We ran MACE-MPA-0 (machine-learned potential) on CdSnGeZnO4 (Pm) and found that its bulk elastic modulus is 33 GPa.
When NiPtAg2O4 (P2/m) (+3% uniaxial strain along [010]) is calculated with BEEF-vdW, the atomic volume is 14 Å³/atom.
When BeZn5Te6 (No. 156) is calculated with HSE06, the calculated minimum vertical band gap is 2.441 eV.
We ran r²SCAN-L on Cd5Se2Te3 (No. 160) (remark: doubtful: it includes the strain energy of another functional's geometry) and found that its heat of formation is -0.6 eV/atom.